- L10 MgIn, under biaxial strain of -2% in the (110) plane: PET-OMat-S (machine-learned potential) (remark: doubtful: it relaxed to a cell whose proportions differ from the given one's by over 8%; without LO-TO splitting) highest zone-center phonon 196 cm⁻¹
- Rh3Si2 (#164), under biaxial strain of +3% in the (10-10) plane, other dimensions fixed: MACE-MPA-0 (machine-learned potential) energy relative to the unstrained cell 31.96 meV/atom, mean in-plane stress, positive in tension 11.12 GPa
- ZrTaSi2 (#38): DFT (PBE) volume 17 Å³ per atom
- RbLaOSe (Pmm2): r2SCAN meta-GGA calculated smallest direct gap 1.494 eV